DFT results

Calculations on the aqueous cleavage of the Hf-O bond of HfF3-OSi(OH)3 (a cluster model of a silicate of Hf) by acid hydrolysis with H3O⁺ (3 further explicit waters, etchant at 1 mol/L, hydrolysis) with PBE0-D3(BJ)/SMD//B3LYP-D4 (remark: this method missed its lab check; includes the metal's uptake of water; the metal may hold too few waters; forms with a further bridge, which can be much lower, were left out) yield a transition-state Gibbs energy with respect to the separated reactants (Hf–O scission, 25 °C) of -13.3 kJ/mol.
Calculations on hydrolytic cleavage of the tantalum–oxygen bond of the Ta₂O₅ model compound TaO(OH)₂-OTaO(OH)₂ by H2O in an aqueous medium (hydrolyzed in pure water, 2 more waters included explicitly) with PBE0-D3(BJ)/SMD//B3LYP-D4 (remark: this method missed its lab check; in ωB97M-V/SMD it lies below a neighboring minimum, so is no barrier from that side; includes the metal's uptake of water; the metal may hold too few waters; forms with a further bridge, which can be much lower, were left out) yield a transition-state Gibbs energy with respect to the separated reactants (Ta–O scission, 25 °C) of -4.4 kJ/mol.
Calculations on aqueous HCl-assisted H₂O₂ oxidation of the Si-H bond of SiH₂(GeH₃)-H, a cluster model for SiGe (3 extra explicit H2O, preassociated etchant at 1 mol/L, concerted oxidation) with ωB97M-V/SMD//B3LYP-D4 (remark: this method missed its lab check; probably too high, as this functional overestimates saddles with a long O-O bond) yield an activation Gibbs energy ΔG‡ with respect to separated reactants, Si–O and H–O bonds forming, Si–H and O–O bonds breaking, H transfer, 25 °C of 143.4 kJ/mol.
Calculations on the Ge-H cleavage reaction between F⁻(aq) and the GeH₂(SiH₃)-H cluster model of SiGe (extra explicit H2O: 3, etchant: 1 mol/L, pathway: direct, no adduct) with LC-ωPBE-D3(BJ)/SMD//B3LYP-D4 (remark: this method missed its lab check) yield a Gibbs energy of the transition state relative to the separated reactants (Ge-F forms, Ge-O forms, Ge-H breaks and H transfer, 25 °C) of 174.5 kJ/mol.
Calculations on Si-Br bond cleavage in Si(SiH₃)₃-Br (cluster model of halogen-etched Si) by aqueous OH⁻ (extra explicit H2O: 4, etchant: 1 mol/L, pathway: direct, no adduct) with LC-ωPBE-D3(BJ)/SMD//B3LYP-D4 (remark: this method missed its lab check; no saddle was found, so a constrained structure stands in for it) yield a free-energy barrier from the separated reactants for Si–O bond formation and Si–Br bond cleavage with hydrogen transfer at 25 °C of 34.0 kJ/mol.
With PBE0-D3(BJ)/SMD//B3LYP-D4, we obtain for the aqueous cleavage of the Hf-O bond of Hf(OH)3-OTi(OH)3 (a cluster model of doped or mixed HfO2) by acid hydrolysis with H3O⁺ (hydrolytic pathway, 1 M etchant, 3 added explicit waters) (remark: this method missed its lab check; includes the metal's uptake of water; the metal may hold too few waters; forms with a further bridge, which can be much lower, were left out) a transition-state Gibbs energy with respect to the separated reactants (Hf–O scission, 25 °C) of 12.1 kJ/mol.
Calculations on the aqueous cleavage of the Ti-N bond of Ti(OH)3-NHTi(OH)3 (a cluster model of the oxidised surface of a nitride of Ti) by water (helped by NH3) (hydrolytic pathway, 1 M etchant, 3 added explicit waters) with PBE0-D3(BJ)/SMD//B3LYP-D4 (remark: this method missed its lab check; includes the metal's uptake of water; the metal may hold too few waters; forms with a further bridge, which can be much lower, were left out) yield a transition-state Gibbs energy with respect to the separated reactants (Ti–N scission, 25 °C) of -19.9 kJ/mol.
With PBE0-D3(BJ)/SMD//B3LYP-D4, we obtain for the reaction of H₃O⁺(aq) with the ZrO₂ model cluster Zr(OH)₃-OZr(OH)₃ that hydrolyzes the Zr–O bond (1 extra explicit H2O, 1 M etchant, hydrolysis) (remark: this method missed its lab check; includes the metal's uptake of water; the metal may hold too few waters; with so few waters the separated reactants lie too high, so the etchant seems too reactive; forms with a further bridge, which can be much lower, were left out) a transition-state Gibbs energy with respect to the separated reactants (Zr–O scission, 25 °C) of -15.4 kJ/mol and a Gibbs free energy change from the separated reactants to the product complex at 25 °C of -21.4 kJ/mol.